Calculated properties

compound & symmetry & system & method & remark & result \\
\hline
SrInClBr$_2$ & P2$_1$/m & +2.4% biaxial strain parallel to (001), zero out-of-plane strain & r2SCAN meta-GGA & - & mean NN distance 3.055 Å; min. Sr–1NN distance 2.972 Å; longest Sr bond length in the first coordination shell 3.201 Å \\
magnesium metatitanate & R3c & lattice fixed to that of MgSnO$_3$ & r2SCAN meta-GGA & - & mean NN distance 1.923 Å; ⟨d$_{NN}$⟩ (Ti site, 6-fold coordination) 2.050 Å \\
InAl6N7 & R3m & - & DFT (PBEsol) & - & lowest Γ-point phonon frequency excluding acoustic modes (imaginary reported as negative) 65.93 1/cm; mean high-frequency relative permittivity 5.112; direction-averaged n(0) 2.261 \\
CdHfN2 & P3m1 & - & HISS & - & lowest Γ-point phonon frequency excluding acoustic modes (imaginary reported as negative) 70.89 1/cm \\
4H-tin(IV) sulfide & - & strained +1.12% in shear between [1$\bar{1}$00] and [0001] & r2SCAN+D3(BJ) & - & mean NN distance 2.567 Å; min. Sn–1NN distance 2.567 Å; longest Sn bond length in the first coordination shell 2.570 Å \\
Rb$_2$LiBi & Cmcm & under biaxial strain of -1% in the (001) plane & HSE06 hybrid DFT & - & volume 41 Å3/atom \\
Ta$_3$In & P4/mmm & - & DFT-LDA & - & density of states within about 0.2 eV of the Fermi energy 0.536 states/eV per atom; Fermi-surface average of v$_F$ 3.623 10⁵ m/s \\
cubic perovskite CsYbCl$_3$ & - & ε_[110] = +2.4%, uniaxial & BLYP+D3(BJ) & without LO-TO splitting & highest optical phonon frequency at Γ 243 1/cm \\
In$_2$Ga$_2$AlAs$_5$ & Imm2 & - & r2SCAN meta-GGA & - & mass density 5.130 g/cm³; mean NN distance 2.487 Å; unit cell dimension a 4.128 Å; b-axis lattice constant 20.71 Å; length of lattice vector c 5.837 Å; ⟨d$_{NN}$⟩ (As site, 4-fold coordination) 2.533 Å \\
NbMoNi$_4$Si$_6$ & Pm & - & DFT (PBEsol) & doubtful: it relaxed to a cell whose proportions differ from the given one's by over 8% & theoretical bandgap 0.0 eV \\
Ba$_3$Au$_2$Zn$_2$As$_4$ & P$\bar{3}$m1 & ε_[1$\bar{1}$00] = +3%, uniaxial & r2SCAN+D4 & - & theoretical bandgap 0.0 eV \\
Cd$_2$Y & Fd$\bar{3}$m & - & r2SCAN meta-GGA & - & ρ(300 K) 41 μΩ·cm \\